First-principles data

WZnF6 in R-3 by r²SCAN+U → hole effective mass in the ab plane 7.5 m_0, hole mass parallel to the c-axis 13 m_0
K2B2S7 in C2/c by r2SCAN → hole effective mass at 11° from the c axis 2.1 m_0, hole effective mass along b 2.7 m_0, m* of holes at 11° from the normal to (100) 5.7 m_0